Calculated properties

Li<sub>Hf</sub> in monoclinic HfO<sub>2</sub> (#14) (M<sub>tot</sub> = 2 μ_B at q = +1, M<sub>tot</sub> = 1 μ_B at q = 0) was studied in DD-r²SCAN (remark: the same atoms are lower as another defect), where its configuration-coordinate difference ΔQ between the q = +1 and q = 0 equilibrium geometries equals 2.89 amu^½ Å and its largest single-atom relaxation between charge states +1 and 0 equals 0.42 Å.